First-principles data

crystal	case	functional	remark	onset of the O K-edge absorption (where the cross-section reaches 0.25 Mb) [eV]	centroid of the O K-edge absorption (over 528 to 548 eV) [eV]	peak energy of the O K-edge absorption (1st of 2 peaks) [eV]	peak energy of the O K-edge absorption (2nd of 2 peaks) [eV]
InGaZnO4 (amorphous)	O atom (of a hydroxyl; neighbours Ga at 2.02 Å (which has 5 O), Zn at 2.02 Å (5 O), Ga at 2.08 Å (5 O); H at 0.970 Å; 0.97 Å from the defect) at interstitial H (charge +1; as a hydroxyl; nearest metals Ga at 2.4 Å, Ga at 2.7 Å, Zn at 2.7 Å, Ga at 2.8 Å and Ga at 3.2 Å), 1 eV broadening, energy scale calibrated to ZnO's measured peak	LAK with a full core hole on r2SCAN geometries	such values missed their lab check; a learned potential made the glass; includes a lasting rearrangement of the glass	533.89	539.79	536.4	542.8